* gaseous CH3CHF2, name: 1,1-difluoroethane: ωB97M-V//ωB97X-D3(BJ) vertical ionisation energy (VIE) 12.48 eV, first adiabatic ionization energy 11.54 eV
* gaseous MoCl4(OH), name: tetrachloro(hydroxo)molybdenum: PBE0-D3(BJ)//ωB97X-D3(BJ) (remark: not checked against measurements) vertical ionisation energy (VIE) 9.21 eV, first adiabatic ionization energy 8.99 eV, EA_vert 3.57 eV, adiabatic electron affinity (AEA) 3.90 eV, vertical detachment energy of the anion 4.14 eV
* gaseous HfCl3(NEtMe), name: trichloro(ethylmethylamido)hafnium: B2GP-PLYP-D3(BJ)//ωB97X-D3(BJ) (remark: not checked against measurements) vertical ionisation energy (VIE) 9.08 eV, first adiabatic ionization energy 8.49 eV, adiabatic electron affinity (AEA) 0.49 eV, vertical detachment energy of the anion 1.51 eV
* gaseous WF2(NH2), name: amidodifluorotungsten: ωB97M-V//ωB97X-D3(BJ) (remark: not checked against measurements; a ground state's spin is unsure) vertical ionisation energy (VIE) 7.92 eV, first adiabatic ionization energy 7.85 eV, EA_vert 0.40 eV, adiabatic electron affinity (AEA) 0.70 eV
* gaseous InMe2(OiPr), name: isopropoxodimethylindium: ωB97M-V//ωB97X-D3(BJ) (remark: not checked against measurements) vertical ionisation energy (VIE) 8.93 eV, first adiabatic ionization energy 8.10 eV, adiabatic electron affinity (AEA) 0.53 eV, vertical detachment energy of the anion 1.41 eV
* gaseous TiCpCl, name: chloro(cyclopentadienyl)titanium: PBE0-D3(BJ)//ωB97X-D3(BJ) (remark: not checked against measurements) vertical ionisation energy (VIE) 6.84 eV, first adiabatic ionization energy 6.74 eV, EA_vert 0.57 eV
* gaseous BHBr2, name: dibromoborane: CCSD(T)//ωB97X-D3(BJ) vertical ionisation energy (VIE) 10.88 eV, first adiabatic ionization energy 10.59 eV
* gaseous SiHMe2, name: hydridodimethylsilicon: B2GP-PLYP-D3(BJ)//ωB97X-D3(BJ) (remark: not checked against measurements) vertical ionisation energy (VIE) 7.64 eV, first adiabatic ionization energy 6.66 eV, EA_vert 0.25 eV, vertical detachment energy of the anion 1.36 eV
* gaseous PbI4, name: lead tetraiodide: B2GP-PLYP-D3(BJ)//ωB97X-D3(BJ) (remark: not checked against measurements) vertical ionisation energy (VIE) 9.52 eV, first adiabatic ionization energy 8.95 eV, adiabatic electron affinity (AEA) 3.66 eV
* gaseous PtOCl, name: chlorooxoplatinum: B2GP-PLYP-D3(BJ)//ωB97X-D3(BJ) (remark: not checked against measurements; a ground state's spin is unsure) vertical ionisation energy (VIE) 10.74 eV, first adiabatic ionization energy 10.43 eV, EA_vert 3.17 eV, adiabatic electron affinity (AEA) 3.76 eV
* gaseous V(SH)3, name: tris(sulfanyl)vanadium: B2GP-PLYP-D3(BJ)//ωB97X-D3(BJ) (remark: not checked against measurements) vertical ionisation energy (VIE) 9.04 eV, EA_vert 1.86 eV, adiabatic electron affinity (AEA) 2.37 eV, vertical detachment energy of the anion 2.73 eV
* gaseous ReO, name: rhenium monoxide: B2GP-PLYP-D3(BJ)//ωB97X-D3(BJ) (remark: a ground state's spin is unsure; lacks the spin-orbit correction) vertical ionisation energy (VIE) 8.70 eV
* gaseous ZrO(OH), name: hydroxooxozirconium: B2GP-PLYP-D3(BJ)//ωB97X-D3(BJ) (remark: not checked against measurements) vertical ionisation energy (VIE) 6.69 eV, first adiabatic ionization energy 6.67 eV, EA_vert 1.11 eV, adiabatic electron affinity (AEA) 1.19 eV, vertical detachment energy of the anion 1.20 eV
* gaseous PBr2, name: phosphorus dibromide: PBE0-D3(BJ)//ωB97X-D3(BJ) (remark: not checked against measurements) vertical ionisation energy (VIE) 8.62 eV, first adiabatic ionization energy 8.49 eV, EA_vert 1.50 eV, adiabatic electron affinity (AEA) 1.69 eV, vertical detachment energy of the anion 1.82 eV
* gaseous SiMe3(NHSiMe3), name: hexamethyldisilazane (HMDS): r²SCAN-D4//ωB97X-D3(BJ) (remark: not checked against measurements) vertical ionisation energy (VIE) 8.22 eV, first adiabatic ionization energy 7.94 eV
* gaseous GeF(NH2)3, name: triaminofluorogermane: B2GP-PLYP-D3(BJ)//ωB97X-D3(BJ) (remark: not checked against measurements) vertical ionisation energy (VIE) 10.30 eV, first adiabatic ionization energy 9.12 eV
* gaseous MoCl2, name: molybdenum dichloride: ωB97M-V//ωB97X-D3(BJ) (remark: not checked against measurements) vertical ionisation energy (VIE) 8.88 eV, first adiabatic ionization energy 8.69 eV, EA_vert 1.66 eV, adiabatic electron affinity (AEA) 2.35 eV, vertical detachment energy of the anion 2.72 eV
* gaseous Hf(NH2), name: amidohafnium: CCSD(T)//ωB97X-D3(BJ) (remark: not checked against measurements) vertical ionisation energy (VIE) 6.40 eV, first adiabatic ionization energy 6.32 eV
* gaseous BF, name: boron monofluoride: ωB97M-V//ωB97X-D3(BJ) vertical ionisation energy (VIE) 11.16 eV, first adiabatic ionization energy 11.09 eV
* gaseous GeCl2(NH2), name: amidodichlorogermanium: CCSD(T)//ωB97X-D3(BJ) (remark: not checked against measurements) vertical ionisation energy (VIE) 8.69 eV, first adiabatic ionization energy 7.62 eV, EA_vert 2.16 eV, adiabatic electron affinity (AEA) 3.12 eV, vertical detachment energy of the anion 4.09 eV
* gaseous Ir(CO)(PMe3), name: carbonyl(trimethylphosphine)iridium: ωB97M-V//ωB97X-D3(BJ) (remark: not checked against measurements) vertical ionisation energy (VIE) 7.14 eV, vertical detachment energy of the anion 1.43 eV
* gaseous GeBr2I2, name: dibromodiiodogermane: ωB97M-V//ωB97X-D3(BJ) vertical ionisation energy (VIE) 9.77 eV
* gaseous CrO2F, name: fluorodioxochromium: CCSD(T)//ωB97X-D3(BJ) (remark: not checked against measurements; a large triples correction; spin-contaminated) vertical ionisation energy (VIE) 10.69 eV, first adiabatic ionization energy 10.51 eV
* gaseous TiF2, name: titanium difluoride: r²SCAN-D4//ωB97X-D3(BJ) vertical ionisation energy (VIE) 8.08 eV